First-principles data

## La6FeSn2 in Fm-3m
r²SCAN, Reuss's bound at 300 K results
bulk modulus (Reuss bound) at 300 K calculated with r²SCAN: 38.8 GPa

## LaB6 in Pm-3m
r²SCAN, Reuss's bound at 300 K results
bulk modulus (Reuss bound) at 300 K calculated with r²SCAN: 172.7 GPa
experiment: bulk modulus = 164 GPa (CaB6 type)